{"formula": "a-In-Ga-O (cation ratio In:Ga = 2:1)", "case": "H atom (neighbours Ga at 1.74 Å (which has 5 O), In at 1.90 Å (4 O); nearest O at 2.63 and 2.66 Å) at an O vacancy holding one H (charge -1; as H on metal; the missing O was bonded to 2 In and 1 Ga; nearest metals Ga at 1.8 Å, In at 2.0 Å, In at 2.4 Å, In at 3.4 Å and In at 3.5 Å)", "xc": "LAK on r²SCAN geometries", "remark": "such values missed their lab check, which had only other elements; a learned potential made the glass; it may ionize in a larger cell; metals trap two of the electrons, and in HSE06 such forms are almost never as stable as charge +1; includes a lasting rearrangement of the glass", "²H QCC (C_Q) [MHz]": 0.059, "EFG tensor asymmetry": 0.18}
{"formula": "a-In-Ga-O (cation ratio In:Ga = 1:5)", "case": "H atom (neighbours Ga at 1.72 Å (which has 3 O), In at 1.96 Å (5 O); nearest O at 2.59 and 2.69 Å) at an O vacancy holding one H (charge -1; as H on metal; the missing O was bonded to 1 In and 2 Ga; nearest metals In at 1.9 Å, Ga at 2.0 Å, Ga at 2.8 Å, Ga at 3.5 Å and Ga at 3.6 Å)", "xc": "HSE06 on r²SCAN geometries", "remark": "such values missed their lab check, which had only other elements; a learned potential made the glass; it may ionize in a larger cell; metals trap two of the electrons, and in HSE06 such forms are almost never as stable as charge +1", "²H QCC (C_Q) [MHz]": 0.071, "EFG tensor asymmetry": 0.10}